Computed values

PBEsol+DMFT run on TaNbCo₄Ga₂ (P4/mmm, tetragonal) finished: largest screened d-shell local moment in the paramagnetic phase = 0.506 μ_B, highest instantaneous on-site magnetic moment of the d electrons = 1.694 μ_B, m*/m_band = 1.906
r2SCAN run on CmCl₃(0001) (P6₃/m, hexagonal), 4.1 Å thick finished: net magnetic moment μ = 1.8 μB/atom
r2SCAN run on Ga₂Al₃As₄Sb (Imm2, orthorhombic) finished: heat of formation = -0.5 eV atom⁻¹
r2SCAN run on SrRhBi(010) (P2₁/m, monoclinic), 4.5 Å thick finished: surface energy = 0.8 J/m^2
MS-B86bl run on CaFeO₂Cl (C2/m, monoclinic) finished: largest local magnetic moment (spin contribution) = 4.079 μ_B
r2SCAN run on HfZrCN (P3m1), Mo substituting for Hf (next to 6 C), 1 in 8 finished: lattice parameter a = 3.200 Å, c lattice constant = 10.95 Å, doped-site bond distance d_avg, averaged over the 6 nearest neighbours = 2.251 Å, ΔV_atom/V_atom = -1.473 %
HSE06 run on Al₃Ga₅C₆ (Pm, monoclinic) finished: theoretical VBM–CBM gap = 1.5 eV
r2SCAN run on BaSrTiRuO₆ (F4̄3m, cubic) (remark: doubtful: two programs disagree under PBEsol) finished: near-Fermi-level density of states (DOS, window half-width ≈ 0.4 eV) = 0.214 states/eV per atom, mixing energy relative to Sr₂TiRuO₆ and Ba₂TiRuO₆ in the Fm3̄m structure = 6.844 meV atom⁻¹
r2SCAN run on W₃Mo₄ (I4/mmm, tetragonal), neutral Va_Mo (site 1 of 2), 35 atoms/cell finished: near-Fermi-level density of states (DOS, window half-width ≈ 0.4 eV) = 0.532 states/eV per atom
HSE12s run on Ag₅Cu (P3̄m1, trigonal) finished: theoretical VBM–CBM gap = 0.0 eV
HISS run on LaPd4Ag2 (I4/mmm), Cu substituting for Ag, 1 in 8 finished: near-Fermi-level density of states (DOS, window half-width ≈ 0.4 eV) = 0.279 states/eV per atom
HSE06 run on Ca₃GaO (Pm3̄m, cubic), Pb_Ga, site fraction 1/7 finished: near-Fermi-level density of states (DOS, window half-width ≈ 0.4 eV) = 0.405 states/eV per atom
MVS run on Sc2TiAs3 (I4/mmm), (110) surface, 5.3 Å film finished: near-Fermi-level density of states (DOS, window half-width ≈ 0.2 eV) = 0.365 states/eV per atom
MEAM (force field) run on TiNi2 (P63/mmc) (remark: without LO-TO splitting) finished: highest Γ-point phonon frequency = 388 cm-1
r2SCAN+rVV10 run on IrCo₄Ag₃(112̄0) (P3m1, trigonal), 5.3 Å thick finished: E_vac − EF = 4.5 eV
HSE06 run on Pd₂Te₃ (P3̄m1, trigonal), neutral Teᵢ, 30-atom supercell, Te-rich conditions (remark: doubtful: it includes the strain energy of another functional's geometry) finished: formation energy = 1.5 eV
r2SCAN run on Fe₅Al₄Si (P4/mmm, tetragonal) (remark: doubtful: it relaxed to a cell whose proportions differ from the given one's by over 8%) finished: atomic volume = 12 Å3/atom
r2SCAN run on manganese mononitride (MnN) (Fm3̄m, cubic), Br_N, site fraction 1/16 (remark: not the ground state) finished: near-Fermi-level density of states (DOS, window half-width ≈ 0.4 eV) = 0.475 states/eV per atom, spin polarization near the Fermi level = 19.07 %, net magnetic moment of the simulation cell (spin only) = 54.73 μ_B, largest local magnetic moment (spin contribution) = 3.506 μ_B
HSE06 run on Ca₃AuIn₃Ge₂ (P31m, trigonal), neutral Va_In, 27 atoms/cell finished: near-Fermi-level density of states (DOS, window half-width ≈ 0.4 eV) = 0.221 states/eV per atom
vdW-DF3-opt1 run on ScZr4Cu (P4/mmm), (101) surface, 12.3 Å film finished: E_vac − EF = 3.5 eV
HSE06 run on ZrPt₂Si₂(100) (P4/nmm, tetragonal), 7.8 Å thick finished: near-Fermi-level density of states (DOS, window half-width ≈ 0.2 eV) = 0.323 states/eV per atom
PBEsol+DMFT run on ZrTiGe4O12 (C2) finished: largest screened d-shell local moment in the paramagnetic phase = 0.040 μ_B, highest instantaneous on-site magnetic moment of the d electrons = 1.169 μ_B
r2SCAN run on MnSnNi6 (Fm-3m) finished: bulk modulus B = 181 GPa
HSE06 run on Ba₂TiS₃Se (Immm, orthorhombic) finished: theoretical VBM–CBM gap = 0.4 eV